Computed values

FrAgF4 [Immm] | r2SCAN+SOC | valence-band spin splitting: 0.00 meV | k-linear spin-splitting coefficient of the valence band: 0.00 eV Å | spin-orbit-induced spin splitting in the conduction band: 0.00 meV | k-linear conduction-band spin-splitting coefficient: 0.00 eV Å
C12H10Br2Te [I41] | r2SCAN+SOC | valence-band spin splitting: 0.00 meV | k-linear spin-splitting coefficient of the valence band: 0.07 eV Å | spin-orbit-induced spin splitting in the conduction band: 17 meV | k-linear conduction-band spin-splitting coefficient: 0.10 eV Å